Calculated properties

At the r²SCAN-D4//rev-vdW-DF2 level, solid Ta(acac)(OEt)4 (molecular crystal, space group P21/c, 4 formula units per primitive cell) (remark: the same calculation in rev-vdW-DF2 missed its lab check on differences between like compounds) shows a static-lattice sublimation energy of 119.7 kJ mol⁻¹, an estimated sublimation enthalpy ΔH_sub at 298 K (static ΔE_sub − 2RT) of 114.7 kJ mol⁻¹ and a D4 dispersion contribution to the static sublimation energy of 65.8 kJ mol⁻¹.
At the rev-vdW-DF2 level, the band of the O-H stretch of hydrogen-bonded OH bonded to two Al (the lower in wavenumber of 2 such; one mode per cell) at the reacting site after the step O-H* + MoCl5 → O-MoCl4* + HCl on hydroxylated α-Al2O3(0001) (15.3 bridging OH/nm²) (1.4 nm² cell) (remark: such values missed their lab check in r2SCAN+rVV10; the product may have lower forms) shows a harmonic vibrational frequency of 3415 cm⁻¹.
At the RPBE level, the Os vacancy on the Al-terminated (100) surface of CsCl-type OsAl (ideal cut, lowest-energy termination) (remark: not checked against measurements; uses lower magnetic states in which it wasn't relaxed) shows an effective formation energy (stoichiometric bulk reference, 300 °C) of 0.86 eV.
According to RPBE, Cu(111) under 1.5% of biaxial tension has a work function φ of 4.53 eV.
At the r²SCAN level, a Ga atom (bonded to 4 O; 3.89 Å from the defect) at an O vacancy (charge 0; the missing O was bonded to 2 Ga and 1 Zn; nearest metals Zn at 1.6 Å, Ga at 1.6 Å, Ga at 1.6 Å, Ga at 3.1 Å and Ga at 3.3 Å) in a-In–Ga–Zn–O with cation ratio In:Ga:Zn = 1:2:1 (remark: such values missed their lab check; a learned potential made the glass; the sign means little, as η is near 1) shows a C_Q(⁷¹Ga) of 12.3 MHz and an electric-field-gradient (EFG) asymmetry η of 0.97.
At the ωB97M(2)//PBE0-D3(BJ) level, the gas-phase reaction [La(SiMe3)3]2 → 2 La(SiMe3)3 (remark: not checked against measurements) shows a Δ_dissH(298 K) of 342.3 kJ mol⁻¹.
At the PBEsol level, cubic LiRhAl2 (Fm-3m) (remark: not checked against measurements) shows an EPC constant λ of 0.381, an electron–phonon transport coupling parameter of 0.397 and an ω_log of 19.9 meV.
According to r²SCAN, a Ge dopant on a Si site (Ge_Si) in orthorhombic TiSi (Pnma) (remark: not checked against measurements) has a formation energy relative to the most stable Ge site in the extreme Ti-rich limit, where a native defect has zero formation energy of 0.00 eV, a formation energy relative to the most stable Ge site in the extreme Si-rich limit, where a native defect has zero formation energy of 0.16 eV and a ΔEf relative to the most stable Ge site (midpoint chemical potentials) of 0.00 eV.
According to PBEsol on r²SCAN+rVV10 geometries, a freestanding (101)-oriented ZrO2 thin film 8 cation layers thick, cut from the ferroelectric orthorhombic Pca2_1 phase (polar axis c, with 1 H2O taken up on each face and 1 × (H⁺ taken off on the positive face and H⁺ added on the negative face) per 37 Å² cell) (remark: not checked against measurements) has a surface energy σ (mean of both faces, relative to the crystal and free H2O at 0 K) of 0.81 J m-2, an E_rel w.r.t. monoclinic P21/c bulk and H2O(g) at 0 K of 285.5 meV per cation, an energy of the parent bulk crystal relative to the bulk monoclinic (P21/c) phase of 52.3 meV per cation and an E_ads(H2O) per cell vs. the bare slab (negative = favourable) of -4.526 eV.
According to ωB97X-D3(BJ), gaseous TeMe2 (name: dimethyltellurium) has a Te Hirshfeld charge of 0.07 e and a net charge on each methyl ligand from Hirshfeld population analysis of -0.03 e.
According to ωB97M-V//PBE0-D3(BJ), the gas-phase reaction Al(MeCp)I2 → AlHI2 + cyclo[C(CH2)CHCHCHCH] (remark: this method missed its lab check on main-group barriers; a bond opens before this saddle, over an unknown barrier) has a ΔH‡(298 K), single step of 218.2 kJ mol⁻¹.
At the PBE0-D3(BJ)//ωB97X-D3(BJ) level, the gas-phase dissociation nBuOH → CH3CH2CH2CH2O + H (parent molecule: 1-butanol) (remark: not checked against measurements) shows a bond cleavage energy at 0 K of 4.17 eV.
At the rev-vdW-DF2 level, free-standing 2H-MoSe2 monolayer with Ti at the Mo site shows a preferred charge state when the Fermi level lies at the middle of the band gap of -1 e.
At the RPBE//rev-vdW-DF2 level, SiHI on Mo(321) (remark: the same calculation in rev-vdW-DF2 missed its lab check; some starts fell apart, so it may be short-lived) shows a formation energy relative to SiH4(g), HI(g) and H2(g) of -2.01 eV.
According to transition-state theory on rev-vdW-DF2//r²SCAN+rVV10, pyridine adsorbed on model native oxide of Cu: Cu2O(100), bridging OH coverage 5.6 per nm² (1.43 nm² cell, gas at 10 Pa) (remark: not checked against measurements) has a log10(θ) at adsorption-desorption equilibrium for the intact molecule, 250 °C, reactions ignored of -6.5.
At the LDA level, ZrO2:Pb (Pca2₁, 6.25% cation-site substitution, 3.12% of O sites vacant for charge balance) (stress-free, one quasi-random Zr30Pb2O62 cell, single domain, axis 1 the long one and 3 along the polarization as counted from fluorite) (remark: not checked against measurements) shows an e33 of -1.64 C m⁻², an e31 of -1.24 C m⁻², an e32 of -1.95 C m⁻², an e15 of -0.14 C m⁻² and an e24 of 0.71 C m⁻².